Computed values

1. MoTi3N2 (Imm2), -1.5% uniaxial strain along [010]: DFT (LDA) DOS within ~0.2 eV of E_F 0.655 states/eV per atom, strain energy per atom 2.870 meV/atom, σ_uniaxial (tensile > 0) -5.261 GPa
2. CoNiSr2O6 (P4/mmm), -3.6% biaxial strain in the (100) plane, other dimensions held: DFT-PBEsol DOS within ~0.2 eV of E_F 0.767 states/eV per atom, spin polarization near the Fermi level -74.54 %, highest spin magnetic moment among all atomic sites 1.721 Bohr magnetons, strain energy per atom 38.02 meV/atom, ⟨σ_∥⟩ (tension positive) -16.64 GPa
3. CrScH2 (Pmmm), on the lattice of ScVH2: DFT-PBE DOS within ~0.2 eV of E_F 0.581 states/eV per atom, mean carrier speed at the Fermi energy 2.824 10⁵ m/s, spin polarization near the Fermi level -1.19 %, highest spin magnetic moment among all atomic sites 2.291 Bohr magnetons
4. NbOS (Cmmm): DFT-r2SCAN DOS within ~0.2 eV of E_F 0.480 states/eV per atom